When SrCu₄Zn₂ in Pnma, No. 62 is calculated with r2SCAN meta-GGA, the DOS(EF) is 0.339 per eV per atom.